r²SCAN predicts that Y3InO6 in Cmc21 (at 300 K) has a phononic part of the thermal conductivity for heat flow along the crystallographic a axis of 3.0 W m⁻¹ K⁻¹, a phonon thermal conductivity along b of 3.1 W m⁻¹ K⁻¹ and a c-axis phonon thermal conductivity k$_{ph}$ of 4.7 W m⁻¹ K⁻¹.
r²SCAN gives foordite (SnNb$_2$O$_6$) (at 300 K) a phononic part of the thermal conductivity of 2.4 W m⁻¹ K⁻¹, a lattice thermal conductivity κ$_l$ in the absence of isotopic disorder of 2.4 W m⁻¹ K⁻¹, a polycrystalline lattice thermal conductivity (100 nm grain size) of 2.0 W m⁻¹ K⁻¹, a lattice thermal diffusivity of 0.95 mm²/s, an isochoric heat capacity per unit volume of 2.48 MJ/(m³ K) and a heat-capacity-weighted mean anharmonic linewidth relative to frequency (%) of 4.1.
r²SCAN predicts that Li16Nb2ON8 in R-3 (at 300 K) has a phononic part of the thermal conductivity of 5.2 W m⁻¹ K⁻¹, a lattice thermal conductivity κ$_l$ in the absence of isotopic disorder of 5.3 W m⁻¹ K⁻¹, a polycrystalline lattice thermal conductivity (100 nm grain size) of 4.1 W m⁻¹ K⁻¹, a lattice thermal diffusivity of 1.7 mm²/s, an isochoric heat capacity per unit volume of 3.07 MJ/(m³ K) and a heat-capacity-weighted mean anharmonic linewidth relative to frequency (%) of 3.3.
r²SCAN gives Li$_2$TiF$_6$ (lithium titanium fluoride) in No. 136 (at 300 K) a phononic part of the thermal conductivity of 2.8 W m⁻¹ K⁻¹, a lattice thermal conductivity κ$_l$ in the absence of isotopic disorder of 2.8 W m⁻¹ K⁻¹, a polycrystalline lattice thermal conductivity (100 nm grain size) of 2.5 W m⁻¹ K⁻¹, a lattice thermal diffusivity of 0.87 mm²/s, an isochoric heat capacity per unit volume of 3.19 MJ/(m³ K) and a heat-capacity-weighted mean anharmonic linewidth relative to frequency (%) of 6.5.
r²SCAN gives Pd$_9$Si$_2$ (palladium silicide) in No. 62 (at 300 K) (remark: metallic, and in good metals electrons carry most of the heat; the lattice part leaves out scattering by electrons, so may be too high) a phononic part of the thermal conductivity for heat flow along the crystallographic a axis of 1.6 W m⁻¹ K⁻¹, a phonon thermal conductivity along b of 1.4 W m⁻¹ K⁻¹ and a c-axis phonon thermal conductivity k$_{ph}$ of 1.2 W m⁻¹ K⁻¹.
r²SCAN gives CuPtF6 in P-1 (at 300 K) a phononic part of the thermal conductivity for heat flow along the crystallographic a axis of 3.1 W m⁻¹ K⁻¹, a phonon thermal conductivity along b of 3.0 W m⁻¹ K⁻¹ and a c-axis phonon thermal conductivity k$_{ph}$ of 3.2 W m⁻¹ K⁻¹.
r²SCAN predicts that Ba$_3$Ru$_2$O$_9$ (barium ruthenium oxide) in No. 167 (at 600 K) has a phononic part of the thermal conductivity of 1.1 W m⁻¹ K⁻¹, a lattice thermal conductivity κ$_l$ in the absence of isotopic disorder of 1.1 W m⁻¹ K⁻¹, a polycrystalline lattice thermal conductivity (100 nm grain size) of 0.96 W m⁻¹ K⁻¹, a lattice thermal diffusivity of 0.40 mm²/s, an isochoric heat capacity per unit volume of 2.72 MJ/(m³ K) and a heat-capacity-weighted mean anharmonic linewidth relative to frequency (%) of 7.3.
r²SCAN gives TlBS2 in R-3m (at 300 K) a phononic part of the thermal conductivity for heat flow along the crystallographic a axis of 1.1 W m⁻¹ K⁻¹, a phonon thermal conductivity along b of 1.1 W m⁻¹ K⁻¹ and a c-axis phonon thermal conductivity k$_{ph}$ of 0.32 W m⁻¹ K⁻¹.
r²SCAN predicts that Tb$_2$Te$_4$O$_{11}$ in No. 15 (at 300 K) has a phononic part of the thermal conductivity for heat flow along the crystallographic a axis of 3.1 W m⁻¹ K⁻¹, a phonon thermal conductivity along b of 2.5 W m⁻¹ K⁻¹ and a c-axis phonon thermal conductivity k$_{ph}$ of 2.3 W m⁻¹ K⁻¹.
r2SCAN+U+rVV10 gives TiCl$_3$ (titanium chloride) in No. 15 (at 300 K) a phononic part of the thermal conductivity of 2.8 W m⁻¹ K⁻¹, a lattice thermal conductivity κ$_l$ in the absence of isotopic disorder of 2.9 W m⁻¹ K⁻¹, a polycrystalline lattice thermal conductivity (100 nm grain size) of 2.3 W m⁻¹ K⁻¹, a lattice thermal diffusivity of 1.8 mm²/s, an isochoric heat capacity per unit volume of 1.57 MJ/(m³ K) and a heat-capacity-weighted mean anharmonic linewidth relative to frequency (%) of 2.1.
r2SCAN+rVV10 gives ordered Mg$_{0.5}$Zn$_{0.5}$Se in No. 122 (at 300 K) a phononic part of the thermal conductivity of 13 W m⁻¹ K⁻¹, a lattice thermal conductivity κ$_l$ in the absence of isotopic disorder of 14 W m⁻¹ K⁻¹, a polycrystalline lattice thermal conductivity (100 nm grain size) of 5.6 W m⁻¹ K⁻¹, a lattice thermal diffusivity of 8.2 mm²/s, an isochoric heat capacity per unit volume of 1.60 MJ/(m³ K) and a heat-capacity-weighted mean anharmonic linewidth relative to frequency (%) of 0.85.
r2SCAN+rVV10 gives Na$_2$AuSb (sodium gold antimonide) in No. 63 (at 300 K) a phononic part of the thermal conductivity of 0.92 W m⁻¹ K⁻¹, a lattice thermal conductivity κ$_l$ in the absence of isotopic disorder of 0.92 W m⁻¹ K⁻¹, a polycrystalline lattice thermal conductivity (100 nm grain size) of 0.72 W m⁻¹ K⁻¹, a lattice thermal diffusivity of 0.58 mm²/s, an isochoric heat capacity per unit volume of 1.60 MJ/(m³ K) and a heat-capacity-weighted mean anharmonic linewidth relative to frequency (%) of 5.8.